{"compound": "VLa2CdO6", "space_group": "R-3", "method": "DFT (r2SCAN)", "E_form [eV/atom]": -2.93}
{"compound": "BiTaNa2O6", "space_group": "R3", "system": "+1.6% equibiaxial strain in (0001), other strain components zero", "method": "hybrid DFT (HSE06)", "calculated minimum direct band gap [eV]": 2.759}
{"compound": "AlGa2InP4", "space_group": "I-4", "method": "DFT (r2SCAN)", "second-order elastic constant C33 [GPa]": 127.6, "second-order elastic constant C44 [GPa]": 63.70, "isotropic Poisson ratio (VRH)": 0.253, "empirically predicted hardness HV [GPa]": 7.496, "polycrystalline longitudinal elastic wave velocity vl [km/s]": 6.198, "S-wave velocity of the polycrystalline material [km/s]": 3.566}
{"compound": "SrRuO3", "space_group": "I4/mcm", "system": "-1% uniaxial strain along [001]", "lab value": "unstrained SrRuO3 (Pnma): saturation moment per atom 0.32 μB", "method": "hybrid DFT (HSE06)", "magnetic moment [μB/atom]": 0.40}